Computed values

- RuSi (space group Pm-3m), in biaxial tension in (100), equal strains in the plane, free along its normal: DFT-r2SCAN (remark: not checked against measurements; in r2SCAN an instability sets in before the peak) ideal biaxial strength (first peak of the true stress) 43.1 GPa, engineering biaxial strain at the peak stress 14 %, ratio of the ideal strength to the biaxial modulus 0.071
- cubic boron arsenide (space group F-43m, #216), biaxial tension, εxx = εyy, σzz = 0, z ⊥ (110): RPBE (remark: not checked against measurements) ideal biaxial strength (first peak of the true stress) 23.7 GPa, engineering biaxial strain at the peak stress 16 %